First-principles data

r2SCAN+U gives Gd2CuPo2O14S2 (P-1) a S quadrupolar coupling constant CQ (absolute value) of 1.95 MHz and a highest NQR transition frequency for S of 1.00 MHz. r²SCAN predicts that ScZnIn (P63mc) has a Zn quadrupolar coupling constant CQ (absolute value) of 6.44 MHz, a highest NQR transition frequency for Zn of 1.93 MHz, an electric field gradient Vzz at In of 6.43 ×10²¹ V/m², an electric field gradient asymmetry η at the indium nucleus of 0.00, an In quadrupolar coupling constant CQ (absolute value) of 120 MHz and a highest NQR transition frequency for In of 20.0 MHz. r²SCAN gives MnCuTeS (R3m) a Mn quadrupolar coupling constant CQ (absolute value) of 22.6 MHz, a highest NQR transition frequency for Mn of 6.79 MHz, an electric field gradient Vzz at Te of -20.2 ×10²¹ V/m², an electric field gradient asymmetry η at the tellurium nucleus of 0.24, an electric field gradient Vzz at S of 1.24 ×10²¹ V/m² and an electric field gradient asymmetry η at the sulfur nucleus of 0.26. r2SCAN+U gives VNbGaO6 (P4_2nm) a Nb quadrupolar coupling constant CQ (absolute value) of 49.0 MHz, a highest NQR transition frequency for Nb of 8.10 MHz, an electric field gradient Vzz at V of 6.87 ×10²¹ V/m², an electric field gradient asymmetry η at the vanadium nucleus of 0.00, a V quadrupolar coupling constant CQ (absolute value) of 8.64 MHz and a highest NQR transition frequency for V of 1.85 MHz. r²SCAN predicts that SnZrHf2 (P4/mmm) has a Zr quadrupolar coupling constant CQ (absolute value) of 34.7 MHz, a highest NQR transition frequency for Zr of 10.4 MHz, an electric field gradient Vzz at Sn of 1.46 ×10²¹ V/m² and an electric field gradient asymmetry η at the tin nucleus of 0.00. r²SCAN predicts that Co2ThGeC (Cmcm) has a Co quadrupolar coupling constant CQ (absolute value) of 25.0 MHz, a highest NQR transition frequency for Co of 5.30 MHz, an electric field gradient Vzz at Ge of -3.37 ×10²¹ V/m², an electric field gradient asymmetry η at the germanium nucleus of 0.69, a Ge quadrupolar coupling constant CQ (absolute value) of 16.0 MHz and a highest NQR transition frequency for Ge of 2.56 MHz. r²SCAN predicts that GaScO3 (P6_3/mmc) has a Ga quadrupolar coupling constant CQ (absolute value) of 16.5 MHz and a highest NQR transition frequency for Ga of 8.23 MHz. r²SCAN gives SnGa2CaO6 (R-3) an O quadrupolar coupling constant CQ (absolute value) of 2.45 MHz and a highest NQR transition frequency for O of 0.706 MHz. r²SCAN gives Ga2ZnAu (P2_1/m) a Ga quadrupolar coupling constant CQ (absolute value) of 10.1 MHz and a highest NQR transition frequency for Ga of 5.36 MHz. r²SCAN predicts that Al4Pt3NiLa2 (P-4m2) has a Ni quadrupolar coupling constant CQ (absolute value) of 8.39 MHz and a highest NQR transition frequency for Ni of 4.20 MHz. r²SCAN gives GaScMgS4 (Pnma) a Sc quadrupolar coupling constant CQ (absolute value) of 3.05 MHz, a highest NQR transition frequency for Sc of 0.605 MHz, an electric field gradient Vzz at Ga of 2.37 ×10²¹ V/m², an electric field gradient asymmetry η at the gallium nucleus of 0.09, a Ga quadrupolar coupling constant CQ (absolute value) of 9.79 MHz and a highest NQR transition frequency for Ga of 4.90 MHz. r²SCAN predicts that Al4AuScGe2 (R-3m) has a Ge quadrupolar coupling constant CQ (absolute value) of 9.12 MHz and a highest NQR transition frequency for Ge of 1.52 MHz.